Calculated properties

DFT-PBEsol predicts that AlNi<sub>2</sub>Cu<sub>5</sub> in #12 has an a-axis length of 8.076 Å, a b-axis lattice constant of 3.535 Å, a c lattice constant of 7.059 Å, a crystal density of 8.470 g/cm^3, a mean nearest-neighbour distance of 2.484 Å and a β (conventional cell) of 116.0 degrees.

DFT-r2SCAN predicts that Mg<sub>3</sub>HfTi<sub>2</sub>Ag<sub>6</sub> in #65 (+1% uniaxial strain along [100]) has a DOS within ~0.4 eV of E<sub>F</sub> of 0.570 states/eV per atom, an electron spin polarization in an energy window around E<sub>F</sub> of 18.34 %, a max. atomic spin moment m<sub>s</sub> of 1.100 μB, a total energy per atom referenced to zero strain of 0.367 meV/atom and an applied uniaxial stress (σ > 0 for tension) of 0.745 GPa.

DFT-r2SCAN gives ScRhCoSi<sub>2</sub> in #5 (-1% uniaxial strain along [100]) an a-axis length of 5.426 Å, a b-axis lattice constant of 16.41 Å, a c lattice constant of 5.551 Å, a crystal density of 6.077 g/cm^3, a mean nearest-neighbour distance of 2.390 Å and a shortest Si–neighbor distance in the first coordination shell of 2.217 Å.

MACE-MPA-0 (machine-learned potential) gives CaPtGe<sub>2</sub> in #166 a lowest q = 0 optical phonon frequency ν<sub>opt</sub> (minus sign if imaginary) of 82.85 cm-1.

LDA+SOC gives MgRuIn in #38 (-3.6% biaxial strain in the (001) plane, other dimensions held) a DOS within ~0.2 eV of E<sub>F</sub> of 0.428 states/eV per atom.

DFT-PBEsol gives Hg2Mg3S4Se in I-4m2 a computed minimum direct energy gap of 1.286 eV.

rVV10 predicts that C<sub>6</sub>H<sub>4</sub>S<sub>4</sub> in #2 has a m<sub>h</sub>* (harmonic average over directions) of 2.544 mₑ.

DFT-PBEsol predicts that Zr<sub>2</sub>InN MAX phase (+0.8% biaxial strain in the (0001) plane) has a cell volume per atom of 17.2 Å³ per atom.

SOGGA predicts that Mn<sub>2</sub>CoPd<sub>3</sub> in #65 (on the lattice of Mn2CoNi3) has a DOS within ~0.2 eV of E<sub>F</sub> of 1.338 states/eV per atom, an electron spin polarization in an energy window around E<sub>F</sub> of 28.17 % and a max. atomic spin moment m<sub>s</sub> of 2.172 μB.

RS-DDH gives Ba2Sc2O5 in Pbam (at 8 GPa) a computed band gap of 4.84 eV.

DFT-HSE06 predicts that ordered PbS<sub>0.2</sub>Se<sub>0.8</sub> in #12 has an a-axis length of 14.38 Å, a b-axis lattice constant of 4.332 Å, a c lattice constant of 10.62 Å, a crystal density of 7.985 g/cm^3, a mean nearest-neighbour distance of 3.040 Å and a β (conventional cell) of 119.5 degrees.

DFT-PBEsol gives IrIn<sub>2</sub>BiO<sub>8</sub> in #65 (-0.8% biaxial strain in the (001) plane) a computed band gap of 0.00 eV.